According to PET-OMAD-S (machine-learned potential), SrTiSb₂ [R3̄m] (remark: without LO-TO splitting) has an ω_max(Γ) of 216 cm-1. At the SevenNet-0 (machine-learned potential) level, Y₄IrO₃ [Cmmm] (remark: without LO-TO splitting) shows an ω_max(Γ) of 343 cm-1. At the PET-OMat-S (machine-learned potential) level, TaTiPt₂ [P4/mmm] (remark: without LO-TO splitting) shows an ω_max(Γ) of 181 cm-1. According to DFT-PBEsol, K₂In [P6/mmm] (remark: without LO-TO splitting) has an ω_max(Γ) of 117 cm-1. According to AM05, titanium orthosilicate (TiSiO₄) [Cmmm] (remark: without LO-TO splitting) has an ω_max(Γ) of 853 cm-1. At the PET-OMat-S (machine-learned potential) level, LaGa₆Al [P4/mmm] (remark: without LO-TO splitting) shows an ω_max(Γ) of 276 cm-1. According to DFT-r2SCAN, MnCo₂Ni₉ [P4/mmm] (remark: without LO-TO splitting) has an ω_max(Γ) of 301 cm-1. At the DFT-PBEsol level, TiV₂C₂ [Immm] (remark: without LO-TO splitting) shows an ω_max(Γ) of 709 cm-1. At the PET-OMat-S+D3(BJ) (machine-learned potential) level, C4H5BrN2O [P-1] (remark: without LO-TO splitting) shows an ω_max(Γ) of 3546 cm-1. According to PET-OMat-S (machine-learned potential), BeCd₂HgS₄ [I4̄2m] (remark: without LO-TO splitting) has an ω_max(Γ) of 484 cm-1. According to PET-OMAD-S+D3(BJ) (machine-learned potential), C₄H₁₀N₂S₄ [P2₁/c] (remark: without LO-TO splitting) has an ω_max(Γ) of 3228 cm-1. At the MACE-MPA-0+D3(BJ) (machine-learned potential) level, In2AsPO6 [R3m] (remark: without LO-TO splitting) shows an ω_max(Γ) of 789 cm-1.